DFT results

Crystal & Symmetry & System & Method & Remark & Result \\
\hline
rhombohedral NaBi$_2$TaO$_6$ & R3 & R3-ordered, unlike-pair fraction 50% & MACE-MPA-0 (machine-learned potential) & - & shear modulus (Hill average) 33.71 GPa; Young's modulus (Hill average) 88.61 GPa; elastic constant C11 156.9 GPa; elastic constant C12 82.41 GPa; elastic constant C13 49.66 GPa; elastic constant C33 87.28 GPa \\
orthorhombic CaMg$_2$Co & Cmcm & - & SevenNet-l3i5 (machine-learned potential) & - & shear modulus (Hill average) 18.11 GPa; Young's modulus (Hill average) 46.23 GPa; Poisson's ratio (Hill average) 0.276; longitudinal speed of sound in a polycrystal 4.578 km/s; transverse speed of sound in a polycrystal 2.545 km/s; elastic Debye temperature 301.5 K \\
Mn3PdNi4 & Pmm2 & - & PET-OMat-S (machine-learned potential) & not the ground state & shear modulus (Hill average) 65.25 GPa; Young's modulus (Hill average) 170.5 GPa; Poisson's ratio (Hill average) 0.307; longitudinal speed of sound in a polycrystal 5.203 km/s; transverse speed of sound in a polycrystal 2.748 km/s; elastic Debye temperature 397.8 K \\
orthorhombic Mg$_3$Pd$_2$Zn & Cmmm & - & PET-OMAD-S (machine-learned potential) & - & shear modulus (Hill average) 26.29 GPa; Young's modulus (Hill average) 71.30 GPa; Poisson's ratio (Hill average) 0.356; longitudinal speed of sound in a polycrystal 4.396 km/s; transverse speed of sound in a polycrystal 2.080 km/s; elastic Debye temperature 276.6 K \\